With r²SCAN+rVV10, we obtain for bilayer CrOCl an interfacial work of separation of 0.237 J m-2, a shear stiffness of 20.1 GPa/nm and a vertical separation Δz from the lower layer's top atom to the upper layer's bottom atom of 2.659 Å.
Calculations on V(110) on TiO2(101) (anatase structure) with r²SCAN+rVV10 (remark: this method failed a lab check: a work of adhesion's change between two substrates) yield an ideal work of separation (W_sep) of 2.68 J m-2, a min(W_sep, 2γ_metal) of 2.68 J m-2 and a contact angle of 95 deg.
With r²SCAN+rVV10, we obtain for Fddd TiGe2(010) on F-43m GaSb(111)A (remark: this method failed a lab check: work of separation) a separation work of 1.24 J m-2.
With r²SCAN+rVV10, we obtain for orthorhombic AlGaN2(100) [wurtzite (11-20)] deposited on anosovite-type Ta3N5(110) a separation work of 1.98 J m-2, a minimum distance across the interface d_min of 1.86 Å and an interfacial dipole energy of 0.27 eV.
Calculations on C2/m SrBi2O4(100) on R-3m KYS2(10-14) with r²SCAN+rVV10 yield a separation work of 0.38 J m-2, a minimum distance across the interface d_min of 2.30 Å and an interfacial dipole energy of -0.63 eV.
Calculations on P213 CoSi(100) on P-4m2 InGaAs2(100) [zincblende (110)] with r²SCAN+rVV10 (remark: this method failed a lab check: work of separation) yield a separation work of 1.44 J m-2.
With r²SCAN+rVV10, we obtain for cubic CoAl2O4(110) deposited on cubic CdS(110) a separation work of 1.14 J m-2, a minimum distance across the interface d_min of 2.26 Å and an interfacial dipole energy of 0.31 eV.
With r²SCAN+rVV10, we obtain for tetragonal BiOI(001) deposited on orthorhombic PtO2(110) a separation work of 0.43 J m-2, a minimum distance across the interface d_min of 2.76 Å and an interfacial dipole energy of -1.86 eV.
With r²SCAN+rVV10, we obtain for rhombohedral BaTiO3(11-20) deposited on orthorhombic Sc2Se3(001) a separation work of 1.35 J m-2, a minimum distance across the interface d_min of 1.92 Å and an interfacial dipole energy of -0.43 eV.
With r²SCAN+rVV10, we obtain for SiO2(001) (P41212) deposited on hexagonal GaN(10-10) a separation work of 0.61 J m-2 and an interfacial dipole energy of 0.50 eV.
Calculations on tetragonal Ni2B(110) deposited on tetragonal TiAlN2(001) [rock salt (100)] with r²SCAN+rVV10 yield a separation work of 3.49 J m-2, a minimum distance across the interface d_min of 2.05 Å and a contact potential across the interface of 3.14 eV.
Calculations on the interface between Ti(0001) and sinoite-structured Si2N2O(010) with r²SCAN+rVV10 (remark: this method failed its lab check) yield an ideal work of separation (W_sep) of 3.72 J m-2, a min(W_sep, 2γ_metal) of 3.72 J m-2 and a contact angle of 57 deg.